Computed values

substitutional Ti on the S site in freestanding 2H-WS2 monolayer by HSE06 → thermodynamically stable charge state with the Fermi level at mid-gap 0.00 e, largest stable q (signed) 1 e, minimum stable charge state -1 e
substitutional Si on the W site in freestanding 2H-WSe2 monolayer by r2SCAN+rVV10 → thermodynamically stable charge state with the Fermi level at mid-gap 0.00 e
vanadium on Mo's site in free-standing monolayer MoS2 (2H) under 2% biaxial compression by rev-vdW-DF2 → thermodynamically stable charge state with the Fermi level at mid-gap -1 e
nitrogen adatom on a free-standing trigonal-prismatic (2H) MoSe2 monolayer by rev-vdW-DF2 → thermodynamically stable charge state with the Fermi level at mid-gap 0.00 e